C<sub>17</sub>H<sub>9</sub>Cl<sub>2</sub>NO<sub>3</sub>Zn (P-1, #2) by r2SCAN+rVV10 -> conduction-band density-of-states effective mass 6.0 m_e, N<sub>c</sub> at room temperature 3.7e+20 cm^-3, gap to the next-higher conduction band 0.16 eV, m<sub>h</sub> 4.6 m_e, hole density-of-states effective mass 4.3 m_e, effective density of states at the valence band edge at room temperature 2.2e+20 cm^-3
NaCrF6 (Pnma) by r2SCAN+U -> conduction-band density-of-states effective mass 9.1 m_e, N<sub>c</sub> at room temperature 6.9e+20 cm^-3, energy separation to the next conduction band of the same spin 0.00 eV, separation between the spin-up and spin-down conduction band minima 0.90 eV, m<sub>h</sub> 27 m_e, hole density-of-states effective mass 21 m_e